Relaxed structures from a DFT study of AlH2Cl adsorbed on Al/Cu-terminated θ-CuAl2(101)

They can include metastable forms and reference structures, such as a clean host or a free molecule. Learned potentials proposed many of the starting structures, and made any amorphous part.

A slab (Al49ClCu24H2), relaxed in rev-vdW-DF2 with the first 30 atoms held:
76
Lattice="12.0884 0 0 -3.0221 11.6434 0 0 0 22.5" pbc="T T F"
Al 3.979 2.763 6
Al 10.023 2.763 6
Al 0.957 6.644 6
Al 7.001 6.644 6
Al -2.065 10.525 6
Al 3.979 10.525 6
Cu 0 1.254 6.348
Cu 6.044 1.254 6.348
Cu 3.022 5.135 6.348
Cu 9.066 5.135 6.348
Cu 0 9.016 6.348
Cu 6.044 9.016 6.348
Al 0.957 3.626 6.696
Al 7.001 3.626 6.696
Al 3.979 7.507 6.696
Al 10.023 7.507 6.696
Al 0.957 11.388 6.696
Al 7.001 11.388 6.696
Al 2.065 1.235 7.896
Al 8.11 1.235 7.896
Al -0.957 5.116 7.896
Al 5.088 5.116 7.896
Al 2.065 8.997 7.896
Al 8.11 8.997 7.896
Cu 3.022 3.607 8.244
Cu 9.066 3.607 8.244
Cu 0 7.488 8.244
Cu 6.044 7.488 8.244
Cu 3.022 11.369 8.244
Cu 9.066 11.369 8.244
Al 5.057 2.074 8.583
Al 11.118 2.071 8.607
Al 2.055 5.974 8.592
Al 8.078 5.96 8.585
Al -0.98 9.847 8.583
Al 5.069 9.847 8.585
Al 0.968 3.578 9.744
Al 7.001 3.573 9.736
Al 10.021 7.453 9.744
Al 0.965 11.327 9.742
Al 3.997 7.466 9.752
Al 7.01 11.324 9.758
Cu 9.056 2.041 10.133
Cu -0.032 5.934 10.129
Cu 9.045 9.802 10.141
Cu 3.042 2.052 10.22
Cu 6.012 5.923 10.151
Cu 3.01 9.81 10.152
Al 0.927 0.52 10.517
Al 3.999 4.345 10.486
Al 10.025 4.381 10.502
Al 0.972 8.258 10.49
Al 6.992 8.262 10.512
Al 6.99 0.512 10.558
Al 1.994 5.881 11.634
Al 8.066 5.885 11.636
Al 5.056 9.777 11.64
Al 11.128 2.039 11.693
Al -1.027 9.714 11.652
Al 5.064 1.887 11.8
Cu 2.951 0.367 11.994
Cu 9.117 0.45 12.034
Cu -0.001 4.331 12.009
Cu 6.078 4.327 12.032
Cu 3.057 8.18 12.028
Cu 9.066 8.179 12.027
Al 7.829 2.622 12.305
Al 4.644 6.338 12.341
Al -1.353 6.42 12.349
Al 1.636 10.264 12.33
Al 7.72 10.29 12.346
Al 1.86 2.787 12.355
H 4.689 1.951 13.524
H 2.917 3.539 13.594
Al 4.613 3.671 13.839
Cl 5.015 3.947 15.904

A slab (Al49ClCu24H2), relaxed in rev-vdW-DF2 with the first 30 atoms held:
76
Lattice="12.0884 0 0 -3.0221 11.6434 0 0 0 22.5" pbc="T T F"
Al 3.979 2.763 6
Al 10.023 2.763 6
Al 0.957 6.644 6
Al 7.001 6.644 6
Al -2.065 10.525 6
Al 3.979 10.525 6
Cu 0 1.254 6.348
Cu 6.044 1.254 6.348
Cu 3.022 5.135 6.348
Cu 9.066 5.135 6.348
Cu 0 9.016 6.348
Cu 6.044 9.016 6.348
Al 0.957 3.626 6.696
Al 7.001 3.626 6.696
Al 3.979 7.507 6.696
Al 10.023 7.507 6.696
Al 0.957 11.388 6.696
Al 7.001 11.388 6.696
Al 2.065 1.235 7.896
Al 8.11 1.235 7.896
Al -0.957 5.116 7.896
Al 5.088 5.116 7.896
Al 2.065 8.997 7.896
Al 8.11 8.997 7.896
Cu 3.022 3.607 8.244
Cu 9.066 3.607 8.244
Cu 0 7.488 8.244
Cu 6.044 7.488 8.244
Cu 3.022 11.369 8.244
Cu 9.066 11.369 8.244
Al 5.077 2.093 8.592
Al 11.099 2.079 8.585
Al 2.042 5.966 8.583
Al 8.091 5.966 8.585
Al -0.971 9.834 8.607
Al 5.057 9.836 8.583
Al 0.955 3.572 9.744
Al 3.987 7.446 9.742
Al 0.967 11.341 9.744
Al 7 11.335 9.736
Al 7.019 3.584 9.752
Al 10.032 7.443 9.758
Cu 2.99 2.053 10.129
Cu -0.022 5.921 10.141
Cu 9.055 9.803 10.133
Cu 9.033 2.042 10.151
Cu 6.032 5.929 10.152
Cu 3.042 9.815 10.22
Al 0.958 0.5 10.502
Al 7.021 0.464 10.486
Al 3.994 4.377 10.49
Al 10.014 4.381 10.512
Al 0.927 8.282 10.516
Al 6.99 8.274 10.558
Al 5.015 1.999 11.635
Al 11.087 2.004 11.636
Al 8.078 5.896 11.64
Al 1.995 5.832 11.652
Al -0.962 9.801 11.693
Al 5.064 9.65 11.8
Cu 3.02 0.449 12.008
Cu 9.1 0.446 12.033
Cu -0.001 4.298 12.027
Cu 6.078 4.298 12.028
Cu 2.95 8.129 11.993
Cu 9.117 8.212 12.034
Al 1.668 2.538 12.349
Al 7.665 2.456 12.341
Al -1.347 6.408 12.346
Al 4.658 6.383 12.331
Al 7.829 10.385 12.305
Al 1.857 10.547 12.353
H 4.687 9.718 13.523
H 2.912 11.299 13.594
Al 4.606 11.438 13.838
Cl 8.026 0.073 15.903

A slab (Al49ClCu24H2), relaxed in rev-vdW-DF2 with the first 30 atoms held:
76
Lattice="12.0884 0 0 -3.0221 11.6434 0 0 0 22.5" pbc="T T F"
Al 3.979 2.763 6
Al 10.023 2.763 6
Al 0.957 6.644 6
Al 7.001 6.644 6
Al -2.065 10.525 6
Al 3.979 10.525 6
Cu 0 1.254 6.348
Cu 6.044 1.254 6.348
Cu 3.022 5.135 6.348
Cu 9.066 5.135 6.348
Cu 0 9.016 6.348
Cu 6.044 9.016 6.348
Al 0.957 3.626 6.696
Al 7.001 3.626 6.696
Al 3.979 7.507 6.696
Al 10.023 7.507 6.696
Al 0.957 11.388 6.696
Al 7.001 11.388 6.696
Al 2.065 1.235 7.896
Al 8.11 1.235 7.896
Al -0.957 5.116 7.896
Al 5.088 5.116 7.896
Al 2.065 8.997 7.896
Al 8.11 8.997 7.896
Cu 3.022 3.607 8.244
Cu 9.066 3.607 8.244
Cu 0 7.488 8.244
Cu 6.044 7.488 8.244
Cu 3.022 11.369 8.244
Cu 9.066 11.369 8.244
Al 5.069 2.085 8.585
Al 11.109 2.085 8.583
Al 2.036 5.955 8.583
Al 8.096 5.952 8.608
Al 5.056 9.841 8.585
Al -0.967 9.855 8.592
Al 0.965 3.564 9.742
Al 3.979 7.454 9.736
Al 10.034 7.459 9.744
Al 6.999 11.334 9.745
Al 7.01 3.562 9.758
Al 0.975 11.347 9.752
Cu 9.045 2.04 10.141
Cu 6.033 5.922 10.133
Cu 9.035 9.816 10.129
Cu 3.01 2.048 10.152
Cu 0.02 5.933 10.22
Cu 2.989 9.805 10.15
Al 0.972 0.497 10.49
Al 6.992 0.5 10.512
Al 9.994 4.401 10.517
Al 0.977 8.226 10.487
Al 7.003 8.262 10.502
Al 3.968 4.394 10.558
Al 5.056 2.015 11.64
Al -1.027 9.762 11.634
Al 5.044 9.767 11.636
Al 11.061 1.951 11.652
Al 8.106 5.92 11.693
Al 2.041 5.769 11.801
Cu 3.057 0.418 12.028
Cu 9.066 0.417 12.028
Cu -0.071 4.248 11.994
Cu 6.095 4.331 12.034
Cu 3.056 8.209 12.033
Cu 9.065 8.212 12.009
Al 1.635 2.502 12.331
Al 7.72 2.528 12.346
Al 4.805 6.503 12.305
Al 1.623 10.221 12.341
Al 7.713 10.301 12.349
Al -1.163 6.667 12.354
H 1.662 5.834 13.525
H -0.109 7.423 13.591
Al 1.586 7.556 13.836
Cl 1.986 7.833 15.902

A slab (Al49ClCu24H2), relaxed in rev-vdW-DF2 with the first 30 atoms held:
76
Lattice="12.0884 0 0 -3.0221 11.6434 0 0 0 22.5" pbc="T T F"
Al 3.979 2.763 6
Al 10.023 2.763 6
Al 0.957 6.644 6
Al 7.001 6.644 6
Al -2.065 10.525 6
Al 3.979 10.525 6
Cu 0 1.254 6.348
Cu 6.044 1.254 6.348
Cu 3.022 5.135 6.348
Cu 9.066 5.135 6.348
Cu 0 9.016 6.348
Cu 6.044 9.016 6.348
Al 0.957 3.626 6.696
Al 7.001 3.626 6.696
Al 3.979 7.507 6.696
Al 10.023 7.507 6.696
Al 0.957 11.388 6.696
Al 7.001 11.388 6.696
Al 2.065 1.235 7.896
Al 8.11 1.235 7.896
Al -0.957 5.116 7.896
Al 5.088 5.116 7.896
Al 2.065 8.997 7.896
Al 8.11 8.997 7.896
Cu 3.022 3.607 8.244
Cu 9.066 3.607 8.244
Cu 0 7.488 8.244
Cu 6.044 7.488 8.244
Cu 3.022 11.369 8.244
Cu 9.066 11.369 8.244
Al 5.069 2.081 8.586
Al 11.107 2.079 8.575
Al 8.079 5.947 8.583
Al 2.031 5.961 8.593
Al 5.07 9.848 8.598
Al -0.971 9.854 8.581
Al 0.97 3.553 9.714
Al 3.971 7.444 9.748
Al 9.997 7.486 9.697
Al 0.968 11.332 9.739
Al 7.009 3.558 9.761
Al 7.031 11.335 9.76
Cu 3.008 2.038 10.138
Cu 9.049 2.027 10.148
Cu 6.002 5.912 10.138
Cu 2.991 9.791 10.132
Cu -0.034 5.955 10.182
Cu 9.075 9.815 10.161
Al 0.992 0.45 10.544
Al 7.01 0.481 10.502
Al 10.027 4.345 10.515
Al 3.98 4.36 10.506
Al 6.969 8.257 10.468
Al 0.855 8.325 10.581
Al 5.054 1.996 11.648
Al 11.096 1.959 11.634
Al 8.034 5.846 11.616
Al 2.03 5.879 11.61
Al 5.003 9.753 11.671
Cu 0.034 4.259 11.949
Al -1.052 9.794 11.911
Cu 3.076 0.448 12.026
Cu 9.084 0.409 12.038
Cu 6.053 4.299 12.034
Cu 8.982 8.141 11.962
Cu 3.019 8.183 12.021
Al 1.669 2.502 12.341
Al 7.707 2.509 12.346
Al 4.671 6.398 12.342
Al -1.365 6.46 12.256
Al 7.654 10.216 12.337
Al 1.738 10.349 12.321
H -1.145 9.781 13.742
Al 9.784 8.603 14.163
Cl -0.78 6.794 14.488
H 9.158 8.844 15.597

A slab (Al49ClCu24H2), relaxed in rev-vdW-DF2 with the first 30 atoms held:
76
Lattice="12.0884 0 0 -3.0221 11.6434 0 0 0 22.5" pbc="T T F"
Al 3.979 2.763 6
Al 10.023 2.763 6
Al 0.957 6.644 6
Al 7.001 6.644 6
Al -2.065 10.525 6
Al 3.979 10.525 6
Cu 0 1.254 6.348
Cu 6.044 1.254 6.348
Cu 3.022 5.135 6.348
Cu 9.066 5.135 6.348
Cu 0 9.016 6.348
Cu 6.044 9.016 6.348
Al 0.957 3.626 6.696
Al 7.001 3.626 6.696
Al 3.979 7.507 6.696
Al 10.023 7.507 6.696
Al 0.957 11.388 6.696
Al 7.001 11.388 6.696
Al 2.065 1.235 7.896
Al 8.11 1.235 7.896
Al -0.957 5.116 7.896
Al 5.088 5.116 7.896
Al 2.065 8.997 7.896
Al 8.11 8.997 7.896
Cu 3.022 3.607 8.244
Cu 9.066 3.607 8.244
Cu 0 7.488 8.244
Cu 6.044 7.488 8.244
Cu 3.022 11.369 8.244
Cu 9.066 11.369 8.244
Al 5.065 2.079 8.587
Al 11.105 2.073 8.608
Al 2.036 5.961 8.582
Al 8.091 5.961 8.601
Al -0.986 9.838 8.582
Al 5.08 9.855 8.585
Al 0.953 3.589 9.73
Al 3.972 7.452 9.712
Al 0.963 11.316 9.711
Al 6.984 3.584 9.767
Al 10.043 7.449 9.765
Al 7.007 11.34 9.762
Cu 6.019 5.904 10.118
Cu 3.017 9.812 10.136
Cu 3.011 2.062 10.151
Cu 9.04 2.06 10.164
Cu 0 5.927 10.171
Cu 9.047 9.804 10.152
Al 0.957 0.508 10.521
Al 7.015 0.508 10.51
Al 10.007 4.384 10.512
Al 3.856 4.49 10.538
Al 0.989 8.227 10.533
Al 7.011 8.255 10.502
Al 5.051 2.003 11.601
Al -0.995 9.735 11.63
Al 11.116 2.002 11.687
Al 8.023 5.861 11.679
Al 5.058 9.778 11.651
Cu 3.044 0.398 11.959
Cu 9.085 0.451 12.044
Cu -0.026 4.296 12.012
Al 1.996 5.902 12.003
Cu 3.055 8.217 12.005
Cu 9.073 8.18 12.035
Cu 5.906 4.352 12.124
Al 4.954 6.708 12.244
Al 7.701 2.603 12.345
Al 1.808 2.691 12.292
Al 1.67 10.291 12.328
Al 7.736 10.319 12.347
Al -1.365 6.404 12.361
H 2.942 3.13 13.547
Al 3.928 4.551 13.733
H 2.441 5.476 13.675
Cl 4.515 4.482 15.783
